Simulation summary

r2SCAN gives ordered AgAl0.75Ga0.25S2 (C2, monoclinic) an energy of mixing from AgGaS2 and AgAlS2 in the I-42d structure of 0.697 meV/atom.